CsCuBr2Cl (I4/mmm)
functional: r²SCAN+rVV10 shifted to the HSE06 gap
static refractive index n(0): 5.09
ion-clamped dielectric constant: 26.0
index of refraction at 589 nm: 0.97
birefringence in the long-wavelength limit: 4.002
birefringence (λ = 589 nm): 1.531
lowest photon energy with direct absorption coefficient α_dir ≥ 1 μm⁻¹: 0.42 eV

ZnFeRhO₄ (#74)
functional: r²SCAN+U shifted to the HSE06 gap
static refractive index n(0): 2.33
ion-clamped dielectric constant: 5.43
index of refraction at 589 nm: 2.48
birefringence in the long-wavelength limit: 0.056
birefringence (λ = 589 nm): 0.051
lowest photon energy with direct absorption coefficient α_dir ≥ 1 μm⁻¹: 2.59 eV

HfTa(PO₄)₃ (#161)
functional: r²SCAN shifted to the HSE06 gap
static refractive index n(0): 1.68
ion-clamped dielectric constant: 2.82
index of refraction at 589 nm: 1.70
birefringence in the long-wavelength limit: 0.008
birefringence (λ = 589 nm): 0.008
Abbe number (νd): 41

La₃AcO₄Cl₄ (#25)
functional: r²SCAN shifted to the HSE06 gap
static refractive index n(0): 1.95
ion-clamped dielectric constant: 3.80
index of refraction at 589 nm: 1.98
birefringence in the long-wavelength limit: 0.028
birefringence (λ = 589 nm): 0.029
Abbe number (νd): 45